crystal	case	method	kinetic energy distribution (KED) fraction for the N atom in the defect	displacement angle θ relative to ⟨110⟩ (defect N) [degrees]
GaP	N_P–O_P complex, charge +1, Cs symmetry, local vibrational mode: the 2nd highest of 6	r2SCAN meta-GGA	0.89	0